Computed values

* methylated a-SiO$_2$ representing SiOCH, with surface densities of 2.8 nm⁻² for Si-CH$_3$ and 1.4 nm⁻² for OH, bis(N,N'-diisopropylacetamidinato)cobalt adsorbed, 1.45 nm² cell: transition-state theory on optB88-vdW//r2SCAN+rVV10 (remark: not checked against measurements; one patch of a glass that a learned potential made; the slab may have a lower form) Arrhenius activation energy E$_a$,des for desorption of the intact molecule, T = 250 °C 1.35 eV, log10 of the rate constant for non-dissociative desorption in s⁻¹ at 150 °C 4.1, log10 of the rate constant for non-dissociative desorption in s⁻¹ at 250 °C 7.2, log10 of the rate constant for non-dissociative desorption in s⁻¹ at 350 °C 9.2, log10 of the rate constant for non-dissociative desorption in s⁻¹ at 450 °C 10.7
* non-crystalline Si$_3$N$_4$ with 4.3 surface NH$_2$ and 4.3 surface NH per square nanometer, reaction N-H* + Ru(acac)2(CO)2 → N-Ru(acac)(CO)2* + Hacac (Ru(acac)2(CO)2 = bis(acetylacetonato)dicarbonylruthenium), 2.33 nm² cell, gas at 10 Pa: transition-state theory on r2SCAN+rVV10 (remark: not checked against measurements; its edge-sharing tetrahedra may be unusually reactive; one patch of a glass that a learned potential made; the slab has a lower form) k$_B$ T² d ln k$_{des}$/dT for the gaseous product at 250 °C 1.04 eV, log10 of the product desorption prefactor in s⁻¹ (250 °C) 19.8, 250 °C desorption rate constant of the gaseous product, as log10(k/s⁻¹) 9.8
* bare TiN(100), Mo(CO)6 adsorbed on a full inhibitor layer of bis(dimethylamino)dimethylsilane (bound by SiMe2(NMe2)2 → SiC4H12N* + C2H6N*; 1.1 per nm²), 1.78 nm² cell: rev-vdW-DF2//r2SCAN+rVV10 (remark: not checked against measurements) energy change on adsorption of the intact molecule (negative if bound) -0.43 eV
* bare Ru(0001) slab, reaction CoCp2 → Co(C5H5)* + C5H5* (CoCp2 = bis(cyclopentadienyl)cobalt) at a full inhibitor layer of acetic acid (bound by AcOH → C2H3O2* + ½ H2; 7.6 per nm²), 1.57 nm² cell: rev-vdW-DF2//r2SCAN+rVV10 (remark: not checked against measurements; an inhibitor lifts off the surface, over an unknown barrier; from a constrained structure, not a true saddle; includes a rearrangement of the surface; the inhibitors move aside, over an unknown barrier) transition-state energy relative to the separated reactants 4.54 eV, activation energy from the adsorbed state 4.84 eV, ΔE$_{TS}$, inhibited minus uninhibited surface, each at its best site 5.57 eV
* bare W(110), reaction Zr(NMe2)4 → C8H23N4Zr* + H* (by C-H scission; Zr(NMe2)4 = tetrakis(dimethylamido)zirconium) at a full inhibitor layer of aniline (bound by aniline → C6H6N* + ½ H2; 2.7 per nm²), 1.48 nm² cell, gas at 10 Pa: transition-state theory on optB88-vdW//r2SCAN+rVV10 (remark: not checked against measurements; an unconfirmed saddle; with estimated vibrations) log10 of the first-order rate constant for reaction of the adsorbed species, in s⁻¹, at 250 °C -2.2
* amorphous Al$_2$O$_3$ with 7.2 OH/nm², reaction MoCl5 → MoCl4* + Cl* at a full inhibitor layer of (dimethylamino)dimethyl(3,3,3-trifluoropropyl)silane (bound by SiMe2(C2H4CF3)(NMe2) + H* → SiC5H10F3* + C2H7N; 1.8 per nm²), 1.11 nm² cell: r2SCAN+rVV10 (remark: an unconfirmed saddle; one patch of a glass that a learned potential made; other bonds change too; the slab has a lower form) Mo–O distance of the forming or breaking bond in the activated complex 1.94 Å, Cl–Al distance of the forming or breaking bond in the activated complex 2.38 Å, Mo–Cl distance of the forming or breaking bond in the activated complex 2.51 Å, O–Al distance of the forming or breaking bond in the activated complex 2.06 Å
* bare Cu(110) slab, MoO2Cl2 adsorbed on a full inhibitor layer of butanethiol (bound by BuSH → C4H9S* + ½ H2; 5.6 per nm²), 1.08 nm² cell: optB88-vdW//r2SCAN+rVV10 (remark: not checked against measurements) energy change on adsorption of the intact molecule (negative if bound) -0.50 eV
* amorphous HfO2 with 6.7 OH per nm², reaction O-H* + Hf(NMe2)4 → O-Hf(NMe2)3* + HNMe2 (Hf(NMe2)4 = tetrakis(dimethylamido)hafnium) at a full inhibitor layer of (dimethylamino)dimethyl(3,3,3-trifluoropropyl)silane (bound by SiMe2(C2H4CF3)(NMe2) + H* → SiC5H10F3* + C2H7N; 1.7 per nm²), less one molecule per cell,, 1.19 nm² cell: r2SCAN+rVV10 (remark: not checked against measurements; one patch of a glass that a learned potential made) energy of the adsorbed products relative to the separated reactants -1.38 eV, ΔE$_{rxn}$ (separated reactants → separated products) -1.92 eV
* bare Mo(110) slab, reaction MoO2Cl2 → MoO2Cl* + Cl* at a full inhibitor layer of (dimethylamino)dimethyl(3,3,3-trifluoropropyl)silane (bound by SiMe2(C2H4CF3)(NMe2) → SiC7H15NF3* + ½ H2; 2.0 per nm²), less one molecule per cell,, 1.54 nm² cell: rev-vdW-DF2//r2SCAN+rVV10 (remark: not checked against measurements) energy of the adsorbed products relative to the separated reactants -4.83 eV